Q: What does HSE06 on r2SCAN geometries give for an O atom (bonded to 3 Ga; 3.52 Å from the defect) at interstitial H (charge +1; as a hydroxyl; nearest metals Ga at 2.3 Å, Ga at 2.4 Å, Ga at 2.7 Å, Ga at 2.9 Å and Ga at 3.0 Å) in a-Ga-Zn-O (cation ratio Ga:Zn = 5:1) (remark: such values missed their lab check; a learned potential made the glass)?
A: The ¹⁷O quadrupole coupling constant (C_Q) is 4.80 MHz.

Q: What does r2SCAN give for an O atom (bonded to 1 In and 2 Ga at 1.86 to 2.24 Å) in a-In-Ga-O (cation ratio In:Ga = 3:1) (quenched sample no. 6, free of defects) (remark: such values missed their lab check; a learned potential made the glass)?
A: The ¹⁷O quadrupole coupling constant (C_Q) is 3.84 MHz and the quadrupolar asymmetry parameter ηQ is 0.45.

Q: What does r2SCAN give for an O atom (bonded to 1 Ga and 2 Zn at 1.80 to 1.97 Å) in amorphous Ga-Zn oxide (Ga:Zn = 2:1) (defect-free, quenched sample 7) (remark: such values missed their lab check; a learned potential made the glass)?
A: The ¹⁷O quadrupole coupling constant (C_Q) is 4.25 MHz and the quadrupolar asymmetry parameter ηQ is 0.89.

Task: estimate the LAK on r2SCAN geometries result for an O atom (bonded to 2 In and 1 Ga; 2.85 Å from the defect) at an O vacancy with one H 4.0 Å away (charge -1; as H on metal; the missing O was bonded to 4 In; the metals nearest to the vacant site are In at 1.7 Å, In at 1.9 Å, In at 2.0 Å, Zn at 3.7 Å and Ga at 3.8 Å) in amorphous In-Ga-Zn-O (In:Ga:Zn = 4:1:1) (remark: such values missed their lab check; a learned potential made the glass; metals trap two of the electrons, and in HSE06 such forms are almost never as stable as charge +1).
Answer: ¹⁷O quadrupole coupling constant (C_Q) 5.24 MHz

Q: What does LAK on r2SCAN geometries give for an O atom (bonded to 1 In, 1 Ga and 1 Zn; 2.70 Å from the defect) at an O vacancy holding one H (charge +1; as H on metal; the missing O was bonded to 1 In, 2 Ga and 1 Zn; nearest metals Ga at 1.8 Å, In at 2.0 Å, Ga at 2.6 Å, Zn at 3.1 Å and Ga at 3.2 Å) in amorphous In-Ga-Zn-O (In:Ga:Zn = 3:2:1) (remark: such values missed their lab check; a learned potential made the glass)?
A: The ¹⁷O quadrupole coupling constant (C_Q) is 5.29 MHz.

Task: estimate the LAK on r2SCAN geometries result for an O atom (bonded to 4 Zn; to 1 Ga and 3 Zn without the defect; 2.68 Å from the defect) at an O vacancy (charge +2; the missing O was bonded to 1 Ga and 2 Zn; nearest metals Zn at 1.7 Å, Ga at 2.6 Å, Zn at 3.1 Å, Zn at 3.2 Å and Ga at 3.3 Å) in a-Ga-Zn-O (cation ratio Ga:Zn = 1:2) (remark: such values missed their lab check; a learned potential made the glass).
Answer: ¹⁷O quadrupole coupling constant (C_Q) 4.56 MHz

Task: estimate the HSE06 on r2SCAN geometries result for an O atom (bonded to 4 Zn; 3.48 Å from the defect) at interstitial H (charge +1; as a hydroxyl; nearest metals Zn at 2.3 Å, Zn at 2.4 Å, Zn at 2.6 Å, Zn at 2.7 Å and Zn at 2.8 Å) in amorphous In-Zn oxide (In:Zn = 1:5) (remark: such values missed their lab check; a learned potential made the glass; includes a lasting rearrangement of the glass).
Answer: ¹⁷O quadrupole coupling constant (C_Q) -1.17 MHz

Task: estimate the r2SCAN result for an O atom (bonded to 2 In and 2 Zn at 1.90 to 2.30 Å) in amorphous In-Ga-Zn-O (In:Ga:Zn = 2:1:3) (quenched sample no. 3, free of defects) (remark: such values missed their lab check; a learned potential made the glass).
Answer: ¹⁷O quadrupole coupling constant (C_Q) -2.24 MHz and quadrupolar asymmetry parameter ηQ 0.75

Q: What does LAK on r2SCAN geometries give for an O atom (neighbours Zn at 1.86 Å (which has 4 O), Ga at 1.88 Å (4 O), Ga at 2.00 Å (5 O); 3.58 Å from the defect) at an O vacancy with one H 2.3 Å away (charge -1; as H on metal; the missing O was bonded to 2 In and 1 Ga; the metals nearest to the vacant site are Ga at 1.4 Å, In at 1.8 Å, In at 2.2 Å, Ga at 3.3 Å and Zn at 3.5 Å) in amorphous InGaZnO4 (cooled at 3 K/ps) (remark: such values missed their lab check; a learned potential made the glass; metals trap two of the electrons, and in HSE06 such forms are almost never as stable as charge +1)?
A: The ¹⁷O quadrupole coupling constant (C_Q) is 2.99 MHz and the quadrupolar asymmetry parameter ηQ is 0.28.

Q: What does HSE06 on r2SCAN geometries give for an O atom (bonded to 2 In and 2 Zn; 3.82 Å from the defect) at an O vacancy (charge 0; the missing O was bonded to 1 In and 2 Zn; nearest metals Zn at 1.6 Å, Zn at 1.6 Å, In at 1.9 Å, Zn at 3.3 Å and Zn at 3.4 Å) in amorphous In-Zn oxide (In:Zn = 1:2) (remark: such values missed their lab check; a learned potential made the glass)?
A: The ¹⁷O quadrupole coupling constant (C_Q) is 1.59 MHz.

Task: estimate the LAK on r2SCAN geometries result for an O atom (bonded to 3 Zn; to 1 In and 3 Zn without the defect; 2.07 Å from the defect) at an O vacancy (charge +2; the missing O was bonded to 4 Zn; nearest metals Zn at 2.2 Å, Zn at 2.5 Å, Zn at 2.6 Å, Ga at 3.3 Å and Ga at 3.6 Å) in amorphous In-Ga-Zn-O (In:Ga:Zn = 1:1:2) (remark: such values missed their lab check; a learned potential made the glass; the sign means little, as η is near 1).
Answer: ¹⁷O quadrupole coupling constant (C_Q) -3.94 MHz

Q: What does HSE06 on r2SCAN geometries give for an O atom (bonded to 2 In and 2 Ga; 2.52 Å from the defect) at an O vacancy holding two H (charge 0; as two H on metals; the missing O was bonded to 1 In and 2 Ga; nearest metals Ga at 2.0 Å, Ga at 2.2 Å, In at 2.7 Å, In at 3.4 Å and In at 3.6 Å) in amorphous In-Ga-Zn-O (In:Ga:Zn = 3:1:1) (remark: such values missed their lab check; a learned potential made the glass; the sign means little, as η is near 1)?
A: The ¹⁷O quadrupole coupling constant (C_Q) is 2.70 MHz.